Computed values

Sn2TiO6 (P-42_1m, #113) was studied in HSE06, where its volume equals 11.4 Å³ per atom.

SnWTa2 (P4_2/mmc, #131) was studied in r2SCAN, where its formation energy equals 0.00 eV per atom.

a (0001)-oriented InTi3C2 surface (P6_3/mmc, #194) was studied in r2SCAN, where its surface energy equals 1.82 J/m².

a (110)-oriented SnNi2Gd surface (Fm-3m, #225) (slab: large) was studied in RPBE, where its adsorption energy of COOH by RPBE equals -1.74 eV, its adsorption energy of HCOO by RPBE equals -2.74 eV and its adsorption energy of COOH less that of HCOO by RPBE equals 1.004 eV.